## tetragonal scheelite BiVO4 in I41/a, Cl substituting for O, 12.5% Cl
r2SCAN results
lattice parameter a: 5.429 Å
lattice constant c: 12.10 Å